First-principles data

Crystal	Symmetry	Case	Method	Density of states N(E) averaged over approximately EF ± 0.4 eV [states/eV per atom]
ordered PtS₁.₂₅Te₀.₇₅	Pm	+3% [100]/[010] shear strain	MS0	0.222